Computed values

1. CdTe in Pmmn: DFT (r2SCAN) theoretical max. energy gap near EF 1.206 eV, theoretical HOMO-LUMO energy gap ΔEHL 1.206 eV [lab value: CdTe (cubic, F-43m): band gap = 1.45 eV]
2. Sb2AsS2 in C2/m, Au substituting for Sb (3-fold site), 1 in 12: HSE06+D3(BJ) (remark: doubtful) theoretical max. energy gap near EF 0.322 eV
3. Rh2O3(II)-type aluminium oxide, H_O (site 1 of 2), 1 of 24 replaced: DFT (PBEsol) theoretical max. energy gap near EF 4.817 eV, theoretical HOMO-LUMO energy gap ΔEHL 0.180 eV [lab value: undoped Al2O3 (phase not stated): band gap = 8.8 eV (approximate)]
4. Hf3PtS8, neutral S vacancy (site 2 of 4) in a sheet, 36-atom cell: hybrid DFT (HSE06) theoretical max. energy gap near EF 1.701 eV, theoretical HOMO-LUMO energy gap ΔEHL 1.701 eV
5. CaCr2HfO6 in R3, Vac_Cr (q = 0) (site 2 of 2), 40 atoms per supercell: DFT (PBEsol) theoretical max. energy gap near EF 0.653 eV, theoretical HOMO-LUMO energy gap ΔEHL 0.219 eV
6. KRbU2O6 in Fm-3m, Vac_Rb (q = 0), 40 atoms per supercell: hybrid DFT (HSE06) (remark: doubtful) theoretical max. energy gap near EF 1.430 eV
7. antiperovskite Ca3SnO: hybrid DFT (HSE06) theoretical max. energy gap near EF 0.375 eV, theoretical HOMO-LUMO energy gap ΔEHL 0.375 eV
8. digallium triselenide (Ga2Se3) in I41md, Vac_Se (q = 0) (3-fold site), 40 atoms per supercell: r²SCAN+rVV10 theoretical max. energy gap near EF 1.860 eV, theoretical HOMO-LUMO energy gap ΔEHL 1.860 eV [lab value: undoped Ga2Se3 (phase not stated): band gap = 2.0 eV]
9. wolframite-type ScTaO4 in P2/c, Mo substituting for Ta, 1 in 4: DFT (r2SCAN) theoretical max. energy gap near EF 2.462 eV, theoretical HOMO-LUMO energy gap ΔEHL 0.510 eV
10. GaSi3C3N in Pm, Vac_Ga (q = 0), 32 atoms per supercell: PBE0-1/3 (remark: doubtful) theoretical max. energy gap near EF 1.317 eV
11. Ac2ZnMnO6 in C2/m, Vac_O (q = 0) (site 1 of 2), 30 atoms per supercell: B3LYP (remark: doubtful: the moment doesn't fit the electron count, so bands are partly filled on this k-mesh) theoretical max. energy gap near EF 1.755 eV, theoretical HOMO-LUMO energy gap ΔEHL 0.000 eV, total spin magnetic moment of the cell 10 μB, largest atomic spin magnetic moment 3.218 μB
12. Ag2In2STe3 in C2, Bi substituting for S, 1 in 4: hybrid DFT (HSE06) theoretical max. energy gap near EF 0.367 eV, theoretical HOMO-LUMO energy gap ΔEHL 0.000 eV
13. InGaAl5P7 in R3m, Vac_Al (q = 0) (site 2 of 5), 42 atoms per supercell: hybrid DFT (HSE06) (remark: doubtful) theoretical max. energy gap near EF 1.093 eV, total spin magnetic moment of the cell 1 μB, largest atomic spin magnetic moment 0.110 μB
14. Hf3TiS2Se6 in C2/m, Vac_Hf (q = 0) (next to 4 S and 2 Se), 36 atoms per supercell: HSE06+D3(BJ) theoretical max. energy gap near EF 0.745 eV, theoretical HOMO-LUMO energy gap ΔEHL 0.000 eV
15. MgZn3S2Se2 in Pm: hybrid DFT (HSE06) theoretical max. energy gap near EF 2.947 eV, theoretical HOMO-LUMO energy gap ΔEHL 2.947 eV
16. CsInF3 in R-3: hybrid DFT (HSE06) theoretical max. energy gap near EF 4.059 eV, theoretical HOMO-LUMO energy gap ΔEHL 4.059 eV
17. BaMgLaRuO6 in I-4: hybrid DFT (HSE06) (remark: not the ground state) theoretical max. energy gap near EF 2.270 eV, theoretical HOMO-LUMO energy gap ΔEHL 2.270 eV, largest atomic spin magnetic moment 1.827 μB
18. Zn2CrAl3O8 in R-3m, Zn_Al (q = 0), 28 atoms per supercell: HISS theoretical max. energy gap near EF 4.537 eV, theoretical HOMO-LUMO energy gap ΔEHL 0.000 eV, total spin magnetic moment of the cell 5 μB, largest atomic spin magnetic moment 2.414 μB
19. GaAl2Te3 in C2/m: DFT (r2SCAN) theoretical max. energy gap near EF 1.730 eV, theoretical HOMO-LUMO energy gap ΔEHL 1.730 eV
20. V2AlF9 in P-3m1, Mn substituting for V, 1 in 6: WC theoretical max. energy gap near EF 1.163 eV, theoretical HOMO-LUMO energy gap ΔEHL 0.087 eV
21. Ag2HgSiSe3Te in Cm: B3LYP theoretical max. energy gap near EF 1.013 eV, theoretical HOMO-LUMO energy gap ΔEHL 1.013 eV
22. NiTeO4 in Imma, Vac_Ni (q = 0), 24 atoms per supercell: DFT (PBEsol) (remark: not the ground state) theoretical max. energy gap near EF 0.341 eV, theoretical HOMO-LUMO energy gap ΔEHL 0.341 eV
23. Li2NbO3 in C2/m, Sb_Nb, 1 of 6 replaced: optB88-vdW theoretical max. energy gap near EF 1.574 eV, theoretical HOMO-LUMO energy gap ΔEHL 0.725 eV
24. RbNbAsO5Cl in P4/nmm, Zr_Nb, 1 of 4 replaced: hybrid DFT (HSE06) theoretical max. energy gap near EF 2.810 eV, theoretical HOMO-LUMO energy gap ΔEHL 2.810 eV, total spin magnetic moment of the cell 1 μB, largest atomic spin magnetic moment 0.458 μB